Computed values

[transition-state theory on r²SCAN+rVV10] β-Si3N4(0001) with 6.0 OH/nm² and 6.0 NH/nm², Hf(NO3)4 adsorbed, A = 1.50 nm² per cell (remark: not checked against measurements; includes a surface proton's move; the slab has a lower form): Arrhenius activation energy of molecular desorption (250 °C) = 1.73 eV, log10 of the prefactor of molecular desorption in s⁻¹ (250 °C) = 19.2, log10 of the rate constant of molecular desorption in s⁻¹ (150 °C) = -1.5, log10 of the rate constant of molecular desorption in s⁻¹ (250 °C) = 2.5, log10 of the rate constant of molecular desorption in s⁻¹ (350 °C) = 5.2, log10 of the rate constant of molecular desorption in s⁻¹ (450 °C) = 7.1
[transition-state theory on rev-vdW-DF2//r²SCAN+rVV10] clean TiN(100), MoOF4 adsorbed, A = 1.16 nm² per cell (remark: not checked against measurements): Arrhenius activation energy of molecular desorption (250 °C) = 4.08 eV, log10 of the rate constant of molecular desorption in s⁻¹ (150 °C) = -30.6, log10 of the rate constant of molecular desorption in s⁻¹ (250 °C) = -21.3, log10 of the rate constant of molecular desorption in s⁻¹ (350 °C) = -15.0, log10 of the rate constant of molecular desorption in s⁻¹ (450 °C) = -10.5
[transition-state theory on optB88-vdW//r²SCAN+rVV10] a-SiO2 with an OH site density of 4.1 sites/nm², ethanol adsorbed, A = 1.45 nm² per cell (remark: not checked against measurements; one patch of a glass that a learned potential made; the slab has a lower form): Arrhenius activation energy of molecular desorption (250 °C) = 1.01 eV, log10 of the rate constant of molecular desorption in s⁻¹ (150 °C) = 5.0, log10 of the rate constant of molecular desorption in s⁻¹ (250 °C) = 7.3, log10 of the rate constant of molecular desorption in s⁻¹ (350 °C) = 8.8, log10 of the rate constant of molecular desorption in s⁻¹ (450 °C) = 9.9
[transition-state theory on r²SCAN+rVV10] bare copper(111), RuO4 adsorbed on a full inhibitor layer of HCOOH (bound by HCOOH → CHO2* + ½ H2; 6.7 per nm²), A = 1.48 nm² per cell (remark: not checked against measurements; the inhibitors move aside, over an unknown barrier; with estimated vibrations): Arrhenius activation energy of molecular desorption (250 °C) = 1.58 eV, log10 of the prefactor of molecular desorption in s⁻¹ (250 °C) = 17.0, log10 of the rate constant of molecular desorption in s⁻¹ (150 °C) = -1.8, log10 of the rate constant of molecular desorption in s⁻¹ (250 °C) = 1.8, log10 of the rate constant of molecular desorption in s⁻¹ (350 °C) = 4.2
[transition-state theory on optB88-vdW//r²SCAN+rVV10] clean (001) surface of C54-TiSi2, bis(cyclopentadienyl)dihydridomolybdenum adsorbed, A = 1.57 nm² per cell (remark: not checked against measurements; the adsorbed molecule has a nearly broken bond; the slab has a lower form): Arrhenius activation energy of molecular desorption (250 °C) = 2.07 eV, log10 of the rate constant of molecular desorption in s⁻¹ (150 °C) = -6.6, log10 of the rate constant of molecular desorption in s⁻¹ (250 °C) = -1.8, log10 of the rate constant of molecular desorption in s⁻¹ (350 °C) = 1.4, log10 of the rate constant of molecular desorption in s⁻¹ (450 °C) = 3.6
[transition-state theory on rev-vdW-DF2//r²SCAN+rVV10] bare tungsten(110), MoO2Cl2 adsorbed on a full inhibitor layer of acetic acid (bound by AcOH → C2H3O2* + ½ H2; 7.4 per nm²), A = 1.48 nm² per cell (remark: not checked against measurements; the adsorbed precursor is ionized, so this holds only at about one per cell; with estimated vibrations): Arrhenius activation energy of molecular desorption (400 °C) = 0.58 eV, log10 of the rate constant of molecular desorption in s⁻¹ (250 °C) = 10.8, log10 of the rate constant of molecular desorption in s⁻¹ (400 °C) = 12.1, log10 of the rate constant of molecular desorption in s⁻¹ (550 °C) = 12.9
[transition-state theory on rev-vdW-DF2//r²SCAN+rVV10] a-Al2O3 with an OH site density of 7.2 sites/nm², benzotriazole adsorbed, A = 1.11 nm² per cell (remark: not checked against measurements; includes a surface proton's move; one patch of a glass that a learned potential made; the slab has a lower form): Arrhenius activation energy of molecular desorption (250 °C) = 1.30 eV, log10 of the rate constant of molecular desorption in s⁻¹ (150 °C) = 2.9, log10 of the rate constant of molecular desorption in s⁻¹ (250 °C) = 5.8, log10 of the rate constant of molecular desorption in s⁻¹ (350 °C) = 7.8, log10 of the rate constant of molecular desorption in s⁻¹ (450 °C) = 9.3
[transition-state theory on HSE06-D3(BJ)//r²SCAN+rVV10] a-HfO2 with an OH site density of 6.7 sites/nm², (cyclopentadienyl)tris(dimethylamido)hafnium adsorbed on a full inhibitor layer of butyl(dimethylamino)dimethylsilane (bound by SiMe2(nBu)(NMe2) + H* → SiC6H15* + C2H7N; 2.5 per nm²), less one molecule per cell,, A = 1.19 nm² per cell (remark: not checked against measurements; one patch of a glass that a learned potential made; with estimated vibrations): Arrhenius activation energy of molecular desorption (250 °C) = 0.92 eV, log10 of the rate constant of molecular desorption in s⁻¹ (150 °C) = 8.2, log10 of the rate constant of molecular desorption in s⁻¹ (250 °C) = 10.3, log10 of the rate constant of molecular desorption in s⁻¹ (350 °C) = 11.7
[transition-state theory on optB88-vdW//r²SCAN+rVV10] bare ruthenium(0001), (cyclopentadienyl)tris(dimethylamido)hafnium adsorbed on a full inhibitor layer of ethanethiol (bound by EtSH → C2H5S* + ½ H2; 6.3 per nm²), less one molecule per cell,, A = 1.57 nm² per cell (remark: not checked against measurements; with estimated vibrations): Arrhenius activation energy of molecular desorption (250 °C) = 0.73 eV, log10 of the rate constant of molecular desorption in s⁻¹ (150 °C) = 10.3, log10 of the rate constant of molecular desorption in s⁻¹ (250 °C) = 12.0
[transition-state theory on HSE06-D3(BJ)//r²SCAN+rVV10] wurtzite CoO(0001) with 5.7 bridging OH per nm² (a model of cobalt's native oxide), bis(ethylcyclopentadienyl)ruthenium adsorbed on a full inhibitor layer of acetylacetone (enol) (bound by Hacac + OH* → C5H7O2* + H2O; 2.8 per nm²), 1.40 nm² cell (remark: not checked against measurements; with estimated vibrations): Arrhenius activation energy of molecular desorption (250 °C) = 0.64 eV, log10 of the rate constant of molecular desorption in s⁻¹ (150 °C) = 10.6, log10 of the rate constant of molecular desorption in s⁻¹ (250 °C) = 12.1, log10 of the rate constant of molecular desorption in s⁻¹ (350 °C) = 13.1
[transition-state theory on r²SCAN+rVV10] a-TiO2 with an OH site density of 4.1 sites/nm², HfCl4 adsorbed on a full inhibitor layer of butylphosphonic acid (bound by BuPO3H2 + OH* → PC4H10O3* + H2O; 3.4 per nm²), A = 1.46 nm² per cell (remark: not checked against measurements; one patch of a glass that a learned potential made; with estimated vibrations): Arrhenius activation energy of molecular desorption (250 °C) = 1.67 eV, log10 of the prefactor of molecular desorption in s⁻¹ (250 °C) = 17.4, log10 of the rate constant of molecular desorption in s⁻¹ (150 °C) = -2.5, log10 of the rate constant of molecular desorption in s⁻¹ (250 °C) = 1.3, log10 of the rate constant of molecular desorption in s⁻¹ (350 °C) = 3.9
[transition-state theory on optB88-vdW//r²SCAN+rVV10] a-WO3 surface (4.1 OH nm⁻²) representing the native oxide of tungsten, MoOCl4 adsorbed, A = 1.46 nm² per cell (remark: not checked against measurements; one patch of a glass that a learned potential made): Arrhenius activation energy of molecular desorption (250 °C) = 0.91 eV, log10 of the rate constant of molecular desorption in s⁻¹ (150 °C) = 6.2, log10 of the rate constant of molecular desorption in s⁻¹ (250 °C) = 8.3, log10 of the rate constant of molecular desorption in s⁻¹ (350 °C) = 9.7, log10 of the rate constant of molecular desorption in s⁻¹ (450 °C) = 10.6